Computed values

Crystal & Symmetry & Case & Functional & Remark & Result \\
\hline
electron-impact dissociative attachment of PH$_2$(OH) gas forming PH(OH) and H⁻ & - & - & r2SCAN-D4//ωB97X-D3(BJ) & not checked against measurements & thermochemical threshold E$_{th}$(0 K) 2.42 eV \\
Ru & P63/mmc & step along [-12-10] (that of faces tilted towards (0001)) on the (10-11) surface, unreconstructed, terrace ending in a close pair of planes, one layer high, from the vicinal (10-12) surface with terraces 6.0 Å wide, second lowest-energy edge termination in PBEsol, whose least coordinated atom is Ru with 7 neighbours & GGA-PBEsol & such dipoles came out smaller than the few measured ones & step dipole per period along the edge (positive values lower the work function) 0.196 D \\